Computed values

According to transition-state theory on r2SCAN+rVV10, the reaction EtOH → OEt* + H* (by O-H scission; EtOH = ethanol) on bare Cu(111) surface (supercell area 0.88 nm², p_gas = 10 Pa) (remark: this method missed its lab check on sticking probabilities; assumes that the H is carried off) has a log10 of the net turnover frequency in s⁻¹ at 150 °C, neglecting competing reactions of -3.1, a log10 of the net turnover frequency in s⁻¹ at 250 °C, neglecting competing reactions of -2.3, a log10 of the net turnover frequency in s⁻¹ at 350 °C, neglecting competing reactions of -1.7 and a log10 of the net turnover frequency in s⁻¹ at 450 °C, neglecting competing reactions of -1.2.
At the transition-state theory on rev-vdW-DF2//r2SCAN+rVV10 level, the reaction O-H* + Ru(EtCp)2 → O-Ru(EtCp)* + EtCpH (Ru(EtCp)2 = bis(ethylcyclopentadienyl)ruthenium) at a full inhibitor layer of butanethiol (bound by BuSH + OH* → C4H9S* + H2O; 3.3 per nm²), less one molecule per cell, on amorphous HfO2 film surface with an areal OH density of 6.7/nm² (supercell area 1.19 nm², p_gas = 10 Pa) (remark: not checked against measurements; a lower path may exist; one patch of a glass that a learned potential made; the product can fall back, so it assumes a further step that takes 1 s; with estimated vibrations) shows a log10 of the net turnover frequency in s⁻¹ at 150 °C, neglecting competing reactions of -19.7, a log10 of the net turnover frequency in s⁻¹ at 250 °C, neglecting competing reactions of -15.4 and a log10 of the net turnover frequency in s⁻¹ at 350 °C, neglecting competing reactions of -12.7.
According to transition-state theory on optB88-vdW//r2SCAN+rVV10, the reaction ZnEt2 → C4H9Zn* + H* (by C-H scission; ZnEt2 = diethylzinc) on bare Mo(110) (1.12 nm² cell, gas at 10 Pa) (remark: r2SCAN+rVV10 missed its lab check on sticking probabilities; other bonds change too; with estimated vibrations) has a log10 of the net turnover frequency in s⁻¹ at 150 °C, neglecting competing reactions of 4.4, a log10 of the net turnover frequency in s⁻¹ at 250 °C, neglecting competing reactions of 4.3, a log10 of the net turnover frequency in s⁻¹ at 350 °C, neglecting competing reactions of 4.3 and a log10 of the net turnover frequency in s⁻¹ at 450 °C, neglecting competing reactions of 4.2.
According to transition-state theory on rev-vdW-DF2//r2SCAN+rVV10, the reaction N-H* + BuCHCH2 → N-(BuCHCH2·H)* (BuCHCH2 = 1-hexene) on amorphous Si3N4 with 4.3×10¹⁴ cm⁻² NH2 and 4.3×10¹⁴ cm⁻² NH (supercell area 1.16 nm², p_gas = 10 Pa) (remark: this method missed its lab check on sticking probabilities; its edge-sharing tetrahedra may be unusually reactive; one patch of a glass that a learned potential made; the slab has a lower form) has a log10 of the net turnover frequency in s⁻¹ at 150 °C, neglecting competing reactions of -18.2, a log10 of the net turnover frequency in s⁻¹ at 250 °C, neglecting competing reactions of -15.1, a log10 of the net turnover frequency in s⁻¹ at 350 °C, neglecting competing reactions of -13.0 and a log10 of the net turnover frequency in s⁻¹ at 450 °C, neglecting competing reactions of -11.5.
At the transition-state theory on rev-vdW-DF2//r2SCAN+rVV10 level, the reaction Ru(tmm)(CO)3 → Ru(tmm)(CO)2* + CO* (Ru(tmm)(CO)3 = tricarbonyl(trimethylenemethane)ruthenium) at a full inhibitor layer of aniline (bound by aniline → C6H6N* + H*; 4.5 per nm²) on clean C54-TiSi2(001) (supercell area 1.57 nm², p_gas = 10 Pa) (remark: not checked against measurements; from a constrained structure, not a true saddle; the final products' energy is unknown; the inhibitors move aside, over an unknown barrier; the slab has a lower form; with estimated vibrations) shows a log10 of the net turnover frequency in s⁻¹ at 150 °C, neglecting competing reactions of -53.4, a log10 of the net turnover frequency in s⁻¹ at 250 °C, neglecting competing reactions of -43.6 and a log10 of the net turnover frequency in s⁻¹ at 350 °C, neglecting competing reactions of -37.0.
According to transition-state theory on rev-vdW-DF2//r2SCAN+rVV10, the reaction O-[C2H6ClSi]* + MoO2Cl2 → O-MoOCl2(O[C2H6ClSi])* at a full inhibitor layer of dichlorodimethylsilane (bound by SiMe2Cl2 + H* → SiC2H6Cl* + HCl; 3.6 per nm²), less one molecule per cell, on amorphous Al2O3 film surface with an areal OH density of 7.2/nm² (supercell area 1.11 nm², p_gas = 10 Pa) (remark: not checked against measurements; one patch of a glass that a learned potential made; the product can fall back, so it assumes a further step that takes 1 s; the slab has a lower form; with estimated vibrations) has a log10 of the net turnover frequency in s⁻¹ at 250 °C, neglecting competing reactions of -6.3, a log10 of the net turnover frequency in s⁻¹ at 400 °C, neglecting competing reactions of -8.0 and a log10 of the net turnover frequency in s⁻¹ at 550 °C, neglecting competing reactions of -9.1.
At the transition-state theory on r2SCAN+rVV10 level, the reaction O-[C3H9Si]* + MoO2Cl2 → O-MoOCl2(O[C3H9Si])* at a full inhibitor layer of (dimethylamino)trimethylsilane (bound by SiMe3(NMe2) + H* → SiC3H9* + C2H7N; 2.5 per nm²), less one molecule per cell, on amorphous Si2N2O surface model with NH2, OH and NH groups at respective areal densities of 1.7, 3.4 and 3.4 nm⁻² (supercell area 1.18 nm², p_gas = 10 Pa) (remark: not checked against measurements; an unconfirmed saddle; its edge-sharing tetrahedra may be unusually reactive; one patch of a glass that a learned potential made; the product can fall back, so it assumes a further step that takes 1 s; the slab has a lower form; with estimated vibrations) shows a log10 of the net turnover frequency in s⁻¹ at 250 °C, neglecting competing reactions of -12.3, a log10 of the net turnover frequency in s⁻¹ at 400 °C, neglecting competing reactions of -12.2 and a log10 of the net turnover frequency in s⁻¹ at 550 °C, neglecting competing reactions of -12.6.
According to transition-state theory on HSE06-D3(BJ)//r2SCAN+rVV10, the reaction MoO2Cl2 → MoO2Cl2* (in which the surface's O-Si bond parts) at a full inhibitor layer of butanethiol (bound by BuSH → C4H9S* + H*; 0.7 per nm²) on dehydrated a-SiO2 (1.4 free OH nm⁻², strained and exposed Si) (supercell area 1.45 nm², p_gas = 10 Pa) (remark: not checked against measurements; an unconfirmed saddle; one patch of a glass that a learned potential made; the product can fall back, so it assumes a further step that takes 1 s; the slab has a lower form; with estimated vibrations) has a log10 of the net turnover frequency in s⁻¹ at 250 °C, neglecting competing reactions of 1.2, a log10 of the net turnover frequency in s⁻¹ at 400 °C, neglecting competing reactions of -2.2 and a log10 of the net turnover frequency in s⁻¹ at 550 °C, neglecting competing reactions of -4.3.
According to transition-state theory on r2SCAN+rVV10, the reaction Ru(EtCp)2 → C14H17Ru* + H* (by C-H scission; Ru(EtCp)2 = bis(ethylcyclopentadienyl)ruthenium) at a full inhibitor layer of N,N-dimethylaniline (bound by PhNMe2 → C8H10N* + ½ H2; 1.9 per nm²) on bare Ru(0001) surface (supercell area 1.57 nm², p_gas = 10 Pa) (remark: not checked against measurements; assumes that the H is carried off; with estimated vibrations) has a log10 of the net turnover frequency in s⁻¹ at 150 °C, neglecting competing reactions of -7.1, a log10 of the net turnover frequency in s⁻¹ at 250 °C, neglecting competing reactions of -6.1 and a log10 of the net turnover frequency in s⁻¹ at 350 °C, neglecting competing reactions of -5.3.
At the transition-state theory on rev-vdW-DF2//r2SCAN+rVV10 level, the reaction RuCp2 → Ru(C5H5)* + C5H5* (with further changes of bonds, opening one of the surface's Si-Si bonds; RuCp2 = bis(cyclopentadienyl)ruthenium) on H/Si(100)-(2×1) at one H per dimer atom (supercell area 1.18 nm², p_gas = 10 Pa) (remark: this method missed its lab check on sticking probabilities; a higher saddle may lie on the way; other bonds change too; the product can fall back, so it assumes a further step that takes 1 s; the saddle covers only part of the step; with estimated vibrations) shows a log10 of the net turnover frequency in s⁻¹ at 150 °C, neglecting competing reactions of -30.1, a log10 of the net turnover frequency in s⁻¹ at 250 °C, neglecting competing reactions of -26.8, a log10 of the net turnover frequency in s⁻¹ at 350 °C, neglecting competing reactions of -24.5 and a log10 of the net turnover frequency in s⁻¹ at 450 °C, neglecting competing reactions of -22.8.
According to transition-state theory on r2SCAN+rVV10, the reaction RuCp2 → Ru(C5H5)* + C5H5* (RuCp2 = bis(cyclopentadienyl)ruthenium) on amorphous TiO2 film surface with an areal OH density of 4.1/nm² (supercell area 1.46 nm², p_gas = 10 Pa) (remark: this method missed its lab check on sticking probabilities; a higher saddle may lie on the way; one patch of a glass that a learned potential made; the product can fall back, so it assumes a further step that takes 1 s; the product is barely a minimum; the saddle covers only part of the step; with estimated vibrations) has a log10 of the net turnover frequency in s⁻¹ at 150 °C, neglecting competing reactions of -28.9, a log10 of the net turnover frequency in s⁻¹ at 250 °C, neglecting competing reactions of -26.0, a log10 of the net turnover frequency in s⁻¹ at 350 °C, neglecting competing reactions of -24.0 and a log10 of the net turnover frequency in s⁻¹ at 450 °C, neglecting competing reactions of -22.6.
According to transition-state theory on r2SCAN+rVV10, the reaction MoO2Cl2 → MoO2Cl* + Cl* at a full inhibitor layer of dichlorodimethylsilane (bound by SiMe2Cl2 → SiC2H6* + 2 Cl*; 2.0 per nm²), less one molecule per cell, on bare W(110) surface (supercell area 1.48 nm², p_gas = 10 Pa) (remark: not checked against measurements; the product can fall back, so it assumes a further step that takes 1 s; with estimated vibrations) has a log10 of the net turnover frequency in s⁻¹ at 250 °C, neglecting competing reactions of -4.7, a log10 of the net turnover frequency in s⁻¹ at 400 °C, neglecting competing reactions of -3.6 and a log10 of the net turnover frequency in s⁻¹ at 550 °C, neglecting competing reactions of -3.0.
According to transition-state theory on rev-vdW-DF2//r2SCAN+rVV10, the reaction [C5H7O2]* + RuO4 → [C5H7O2]O2RuO2* at a full inhibitor layer of acetylacetone (enol) (bound by Hacac → C5H7O2* + ½ H2; 3.4 per nm²) on bare TiN(100) (1.78 nm² cell, gas at 10 Pa) (remark: not checked against measurements; each molecule is taken to wait as the bound ion; its electronic state is in doubt; the adsorbed precursor is ionized, so this holds only at about one per cell; the product can fall back, so it assumes a further step that takes 1 s; with estimated vibrations) has a log10 of the net turnover frequency in s⁻¹ at 150 °C, neglecting competing reactions of -3.1, a log10 of the net turnover frequency in s⁻¹ at 250 °C, neglecting competing reactions of -0.9 and a log10 of the net turnover frequency in s⁻¹ at 350 °C, neglecting competing reactions of -1.9.
According to transition-state theory on optB88-vdW//r2SCAN+rVV10, the reaction MoCl5 → MoCl4* + Cl* at a full inhibitor layer of butanethiol (bound by BuSH + OH* → C4H9S* + H2O; 4.1 per nm²) on amorphous WO3 with 4.1 OH/nm² (model of the native oxide on W) (supercell area 1.46 nm², p_gas = 10 Pa) (remark: not checked against measurements; from a constrained structure, not a true saddle; one patch of a glass that a learned potential made; the product can fall back, so it assumes a further step that takes 1 s; with estimated vibrations) has a log10 of the net turnover frequency in s⁻¹ at 250 °C, neglecting competing reactions of -4.4, a log10 of the net turnover frequency in s⁻¹ at 400 °C, neglecting competing reactions of -6.4 and a log10 of the net turnover frequency in s⁻¹ at 550 °C, neglecting competing reactions of -7.7.
At the transition-state theory on r2SCAN+rVV10 level, the reaction O-H* + Hf(NMe2)4 → O-Hf(NMe2)3* + HNMe2 (Hf(NMe2)4 = tetrakis(dimethylamido)hafnium) at a full inhibitor layer of aniline (bound by aniline + OH* → C6H6N* + H2O; 3.8 per nm²), less one molecule per cell, on disordered RuO2 on Ru(0001) with an OH density of 3.8 nm⁻² (ruthenium native-oxide model) (supercell area 1.57 nm², p_gas = 10 Pa) (remark: not checked against measurements; from a constrained structure, not a true saddle; its electronic state is in doubt; one patch of a glass that a learned potential made; the top may be a constrained point on the way into the layer; with estimated vibrations) shows a log10 of the net turnover frequency in s⁻¹ at 150 °C, neglecting competing reactions of -2.7, a log10 of the net turnover frequency in s⁻¹ at 250 °C, neglecting competing reactions of -3.2 and a log10 of the net turnover frequency in s⁻¹ at 350 °C, neglecting competing reactions of -3.5.
At the transition-state theory on r2SCAN+rVV10 level, the reaction N-H* + Hf(NO3)4 → N-Hf(NO3)3* + HNO3 on AlN(0001) with 3/4 ML NH2 and 1/4 ML NH3 on the top-layer Al atoms (supercell area 1.00 nm², p_gas = 10 Pa) (remark: this method missed its lab check on sticking probabilities; a higher saddle may lie on the way; an upper limit; the adsorbed molecule has a nearly broken bond; the polar slab has an unscreened field) shows a log10 of the net turnover frequency in s⁻¹ at 150 °C, neglecting competing reactions of -14.6, a log10 of the net turnover frequency in s⁻¹ at 250 °C, neglecting competing reactions of -12.3, a log10 of the net turnover frequency in s⁻¹ at 350 °C, neglecting competing reactions of -10.7 and a log10 of the net turnover frequency in s⁻¹ at 450 °C, neglecting competing reactions of -9.5.
According to transition-state theory on rev-vdW-DF2//r2SCAN+rVV10, the reaction Ru(tmm)(CO)3 → C7H5O3Ru* + H* (by C-H scission; Ru(tmm)(CO)3 = tricarbonyl(trimethylenemethane)ruthenium) at a full inhibitor layer of butanethiol (bound by BuSH → C4H9S* + ½ H2; 5.4 per nm²) on bare Pt(111) surface (supercell area 1.67 nm², p_gas = 10 Pa) (remark: not checked against measurements; a surface atom is drawn up, over an unknown barrier; from a constrained structure, not a true saddle; the final products' energy is unknown; with estimated vibrations) has a log10 of the net turnover frequency in s⁻¹ at 150 °C, neglecting competing reactions of -51.5, a log10 of the net turnover frequency in s⁻¹ at 250 °C, neglecting competing reactions of -42.0 and a log10 of the net turnover frequency in s⁻¹ at 350 °C, neglecting competing reactions of -35.5.
According to transition-state theory on r2SCAN+rVV10, the reaction HfCl4 → HfCl3* + Cl* at a full inhibitor layer of aniline (bound by aniline + OH* → C6H6N* + H2O; 4.3 per nm²), less one molecule per cell, on amorphous InGaZnO4 film surface with an areal OH density of 6.9/nm² (supercell area 1.16 nm², p_gas = 10 Pa) (remark: not checked against measurements; from a constrained structure, not a true saddle; one patch of a glass that a learned potential made; the product can fall back, so it assumes a further step that takes 1 s; the slab has a lower form; with estimated vibrations) has a log10 of the net turnover frequency in s⁻¹ at 150 °C, neglecting competing reactions of -1.9, a log10 of the net turnover frequency in s⁻¹ at 250 °C, neglecting competing reactions of -3.9 and a log10 of the net turnover frequency in s⁻¹ at 350 °C, neglecting competing reactions of -5.5.
At the transition-state theory on r2SCAN+rVV10 level, the reaction MoO2Cl2 → MoOCl2* + O* on NiAl (110), bare (supercell area 0.92 nm², p_gas = 10 Pa) (remark: this method missed its lab check on sticking probabilities; a structure isn't fully relaxed; other bonds change too; the product can fall back, so it assumes a further step that takes 1 s; with estimated vibrations) shows a log10 of the net turnover frequency in s⁻¹ at 150 °C, neglecting competing reactions of -5.4, a log10 of the net turnover frequency in s⁻¹ at 250 °C, neglecting competing reactions of -4.3, a log10 of the net turnover frequency in s⁻¹ at 350 °C, neglecting competing reactions of -3.5 and a log10 of the net turnover frequency in s⁻¹ at 450 °C, neglecting competing reactions of -2.9.